DFT results

PBEsol, harmonic predicts that KPtGa2 (R-3m) (element: K) has a K RMS thermal displacement per Cartesian direction at 298 K from PBEsol of 0.164 angstrom. PBEsol, harmonic predicts that KMgAlP2 (C2/m) (element: K) has a K RMS thermal displacement per Cartesian direction at 298 K from PBEsol of 0.192 angstrom.